Computed values

Compound & Symmetry & Method & Mean electron mass [m_e] \\
\hline
KAuRe2O8 (potassium gold rhenium oxide) & I-4 & DFT-PBEsol & 0.69 \\